First-principles data

Task: estimate the GGA-PBEsol result for Ni2Al2Ge in P-3m1.
Answer: elastic constant C33 287.4 GPa, elastic constant C44 96.37 GPa, ν (Hill average) 0.263, polycrystalline P-wave velocity 6.575 km s⁻¹, isotropic aggregate VS 3.728 km s⁻¹ and ΘD (elastic) 518.6 K

Task: estimate the GGA-PBEsol result for SrMgAu2Ge2 in P-3m1.
Answer: elastic constant C33 86.22 GPa, elastic constant C44 27.18 GPa, ħω_p (directional average) 4.496 eV, intraband plasma energy for polarisation parallel to the basal plane 4.643 eV, ħω_p,c 4.188 eV and bulk resistivity × MFP, directional mean 17.05 10⁻¹⁶ Ω m²

Q: What does r²SCAN give for scheelite-type ScVO4 in I41/a?
A: The elastic constant C33 is 238.5 GPa, the elastic constant C44 is 50.04 GPa, the ν (Hill average) is 0.364, the polycrystalline P-wave velocity is 7.606 km s⁻¹, the isotropic aggregate VS is 3.516 km s⁻¹ and the ΘD (elastic) is 538.8 K.

Q: What does GGA-PBEsol give for Zr2VTa in R-3m (remark: not the ground state)?
A: The elastic constant C33 is 165.4 GPa, the elastic constant C44 is 23.28 GPa, the highest phonon frequency at q = 0 for the cell used in the calculation is 189.7 cm-1, the highest spin moment of any atom is 1.626 μ_B, the ν (Hill average) is 0.407 and the polycrystalline P-wave velocity is 4.126 km s⁻¹.